bare Cu(111) surface, surface Cu atom (bonded to 9 Cu, and to Cl of the adsorbate; 0.1 Å above the adsorbate-free surface's top heavy atom) beside intact adsorbed SiMe3Cl, surface coverage 1.14 nm⁻²
functional: r2SCAN ΔSCF on r2SCAN+rVV10 geometries
remark: its lab check passed, but had no case like this
binding energy Eb of the copper 2p3/2 level with respect to the Fermi energy after calibration to one experimental line: 932.55 eV
XPS chemical shift of Cu 2p3/2 from the substrate component: -0.25 eV
Cu 2p3/2 initial-state shift vs. the substrate line: -0.35 eV
screening component of the substrate-referenced copper 2p3/2 binding-energy shift: 0.10 eV